{"compound": "CCCHCHCHCHCO adsorbate on Cu(111)", "method": "RPBE//rev-vdW-DF2", "remark": "the same calculation in rev-vdW-DF2 missed its lab check", "energy of formation from CH4(g), H2O(g) and H2(g) [eV]": 12.77}